Calculated properties

KU2Te6 in Immm was studied in PBEsol, where its formation energy equals -0.60 eV per atom.
Within RPA@r²SCAN, orthorhombic lithium superoxide in No. 58 is found to have a formation energy of -0.94 eV per atom.
Within PET-MAD-S 1.6 (machine-learned potential), Zr6CuP2 in P-62m is found to have a formation energy of -0.82 eV per atom.
Within MS2, orthorhombic Cs2MgSi in No. 63 (remark: doubtful: it includes the strain energy of another functional's geometry) is found to have a formation energy of 0.06 eV per atom.
Within PBEsol, rhombohedral CdLa2MnO6 in No. 146 (R3 order with 57% unlike pairs) is found to have a formation energy of -2.48 eV per atom.
Within PET-MAD-S 1.6+D3(BJ) (machine-learned potential), In5C3N in P63mc is found to have a formation energy of 0.66 eV per atom.
Within PBEsol, MgAl2SiO6 in R3 is found to have a formation energy of -2.98 eV per atom.
Within r2SCAN, orthorhombic strontium scandate in No. 40 (remark: doubtful: two programs disagree under PBEsol) is found to have a formation energy of -3.43 eV per atom.
tetragonal Na2CdSnSe4 in No. 82 was studied in MACE-MPA-0 (machine-learned potential) (remark: doubtful: it relaxed to a cell whose proportions differ from the given one's by over 8%), where its formation energy equals -0.76 eV per atom.
Mn2B3 in P63/mmc was studied in PBEsol, where its formation energy equals -0.32 eV per atom.
Within PBEsol, VCrPt6 in P-6m2 is found to have a formation energy of -0.31 eV per atom.
Ag2CaBr4 in C2/m was studied in PBEsol, where its formation energy equals -1.15 eV per atom.
Sr2HfBiO6 in P21/c was studied in SCAN (remark: doubtful: it includes the strain energy of another functional's geometry), where its formation energy equals -2.81 eV per atom.
C15 RbBi2 was studied in MACE-MPA-0 (machine-learned potential), where its formation energy equals -0.28 eV per atom.
Ti2AlO5 in Cmcm was studied in MACE-MPA-0 (machine-learned potential), where its formation energy equals -3.12 eV per atom.
Within r2SCAN, orthorhombic Mn5PdCo6 in No. 65 is found to have a formation energy of -0.10 eV per atom.